Calculated properties

otherwise H-passivated Si(001)-2×1 surface, reaction SiH2Cl2(g) → SiHCl2* + H* (dissociative adsorption; SiHCl2 goes to the Ge atom and H to the Si atom) at the two atoms of one dimer (bare Si and bare Ge), 2.36 nm² surface cell | transition-state theory on ωB97M-V//r2SCAN+rVV10 (remark: r2SCAN+rVV10 missed its lab check on barriers) | log10 of the rate constant in s⁻¹ from the adsorbed state at 800 °C: 10.8 | log10 of the rate constant in s⁻¹ from the adsorbed state at 1000 °C: 11.0
hydroxyl-covered anatase TiO2(001) with a terminal OH density of 4.7 × 10¹⁴ cm⁻², surface Ti atom (bonded to 5 O, and to O of the adsorbate; 1.5 Å below the adsorbate-free surface's top heavy atom) beside the adsorbed product of the step O-TiCl3* + H2O → O-TiCl2(OH)* + HCl (earlier: TiCl4 binds at O-H and loses Cl as HCl), surface coverage 0.78 nm⁻² | r2SCAN+rVV10 (remark: the real surface's full reconstruction is left out; the product may have lower forms) | d_min(Ti–O): 1.82 Å | Ti-O bond length (max): 2.17 Å | Ti–O(ads) bond length: 2.00 Å